According to HSE06@PBE, KLaZr₂O₆ (Pmma, #51) has a theoretical band gap of 5.28 eV. At the EAM (force field) level, Ni3Pd (P-6m2) shows a bulk modulus of 141 GPa. At the PBE+D3 level, In₂GaAlSe₆ (P6̄m2, #187) shows a formation energy of -0.50 eV per atom. At the PBE+U level, FeAlO3 (R-3) shows a largest spin moment on one atom of 4.290 μB. According to PBE0@PBE, Mg2In2O5 (C2/m) has a theoretical smallest direct gap of 4.072 eV. According to LDA, Mg2AsCl (R3m) has a volume of 24.8 Å³ per atom. According to GW (G0W0 from PBEsol), Al₂PAs (R3m, #160) has a theoretical smallest direct gap of 2.918 eV. At the LDA level, Sn4S7Se (P3m1) (-1.2% biaxial strain in the (0001) plane) shows a theoretical smallest direct gap of 1.045 eV. According to rev-vdW-DF2, GeS (R3m, #160) (-3% biaxial strain parallel to (0001), zero out-of-plane strain) (remark: without LO-TO splitting) has a highest zone-center phonon of 197 cm⁻¹. According to PBE0@PBE, a sheet of Pb2SSe has a theoretical band gap of 2.33 eV. According to SevenNet-0+D3(BJ) (machine-learned potential), CuAg2TeS3I (Cm) has a bulk modulus of 37 GPa. According to optB88-vdW, BaZrAu₄Al₄ (P4mm, #99) (pressurized to 8 GPa) has a density of states within about 0.2 eV of the Fermi level of 0.507 states/eV per atom. At the GGA-PBEsol level, Hf3ZrN4 (C2/m) (+3% uniaxial strain along [010]) shows a density of states within about 0.2 eV of the Fermi level of 0.307 states/eV per atom, an energy relative to the unstrained cell of 11.18 meV/atom and a uniaxial stress, positive in tension of 10.39 GPa. At the GGA-PBE level, Pb₂ZrSnO₆ (Pmm2, #25) shows a density of 8.182 g/cm³, a mean distance to the nearest neighbour of 2.148 Å, a lattice constant a of 4.159 Å, a lattice constant b of 8.269 Å, a lattice constant c of 4.250 Å and a mean distance from the Zr site to its 5 nearest neighbours of 2.081 Å. According to HSE06@PBE, Si₅GeN₈ (Pm, #6) (ε_[010] = -2.4%, uniaxial) has a theoretical band gap of 5.60 eV. According to GW (G0W0 from PBE), ZrHfO₄ (P4/mmm, #123) has a theoretical band gap of 4.74 eV.